Simulation summary

* amorphous In-Zn oxide (In:Zn = 1:3), Zn atom (bonded to 4 O; 3.00 Å from the defect) at interstitial H (charge -1; as H on metal; nearest metals Zn at 1.6 Å, Zn at 1.7 Å, In at 3.0 Å, Zn at 3.0 Å and In at 3.1 Å): r2SCAN (remark: not checked against measurements; a learned potential made the glass; the structure isn't a minimum in HSE06; usually not the lowest form at this charge; without the cell's charged background, about 0.2 eV higher per unit of positive charge; with the core hole its sign may differ) initial-state chemical shift of the Zn 1s binding energy from its mean in the defect-free film -0.22 eV, defect-induced initial-state shift in the Zn 1s binding energy of the same atom -0.06 eV